Ni2MoWGe4Si4 (space group C222) by LAK => N(E) within ~0.4 eV of EF 0.630 states/eV per atom
lanthanum monogermanide (LaGe) (space group P2_1/m) by rVV10 => N(E) within ~0.4 eV of EF 0.810 states/eV per atom
V6Mo3ZnSn2 (space group Immm), on the lattice of V6Mo3Al2Zn by DFT-PBEsol => N(E) within ~0.4 eV of EF 1.109 states/eV per atom
ZrSc2Fe3Pt6 (space group C2/m) by DFT-HSE06 => N(E) within ~0.4 eV of EF 0.265 states/eV per atom, spin polarization ratio near the Fermi energy -35.19 %, largest local spin magnetic moment μ_spin 3.281 μB, enthalpy of mixing ΔH_mix from the P4/mmm end members ScFePt2 and ZrFePt2 -9.454 meV atom⁻¹